First-principles data

1. NiNb7 (R-3m), +1% uniaxial strain parallel to [11-20]: GFN1-xTB (tight binding) mean atomic volume 18.7 Å^3/atom
2. Cu3AlTi (R3m), R3m ordered phase, 50% dissimilar pairs: PBEsol (remark: doubtful: a label or description may not fit the structure that was computed) relative energy vs. the R3m ordering with 57% heteroatomic pairs 4.516 meV per atom
3. Sc6GeC (P2/m): OFR2 (remark: doubtful: it includes the strain energy of another functional's geometry) enthalpy of formation -0.26 eV atom⁻¹
4. Pt7Mn (R-3m): LDA largest local magnetic moment (spin contribution) 3.701 μ_B
5. Ti2SnSe6 (P-31m), on the lattice of Hf2SnSe6: rev-vdW-DF2 C33 9.03 GPa, C44 5.30 GPa, Poisson's ratio (Hill) 0.360
6. scheelite-type ScVO4 (I41/a): PBEsol enthalpy of formation -2.95 eV atom⁻¹
7. TaHf2Se6 (R-3), biaxially strained by +1.6% in the (0001) plane: rev-vdW-DF2 mean atomic volume 24.2 Å^3/atom
8. K2AgCoCl6 (P-3m1): r²SCAN mean atomic volume 26.5 Å^3/atom